First-principles data

Crystal	Symmetry	Method	Modulus of rigidity (G) [GPa]	Young's modulus (Y) [GPa]
Se8S	P2/c	r²SCAN+rVV10	9	24
Cr2BeS4	Fd-3m	DFT (r2SCAN)	59	148
ZnAg2GeTe4	I-42m	r²SCAN+rVV10	15	42
PbZn3Nd	I4mm	DFT-PBEsol	31	81
BaTi2VCo3Sb4	R3m	DFT (r2SCAN)	52	131
MnLa2BaSeS4	I4/mcm	DFT (r2SCAN)	31	78
PtZrSi	F-43m	DFT (r2SCAN)	70	183
Zn2BaAs2	P-3m1	DFT (r2SCAN)	35	87